{"compound": "α-cristobalite SiO2(101) surface with 4.9 single silanol groups per nm²", "system": "Mn atom (in C5H5Mn; bonded to 5 C, and to 2 O of the surface) of the adsorbed product of the step O-H* + MnCp2 → O-Mn(C5H5)* + CpH, θ = 0.61 nm⁻²", "method": "HSE06 ΔSCF on r2SCAN+rVV10 geometries", "remark": "its lab check passed, but had no case like this; its calibration, in a metal, may not carry over; the product may have lower forms; less sure, as electrons probably drifted into a level that the hole pulls down; about the mean of a spin-split line; less sure for a transition metal in a compound", "Mn 2p3/2 binding energy (referenced to the vacuum level of the adsorbate-free surface, calibrated to one measured line) [eV]": 646.57}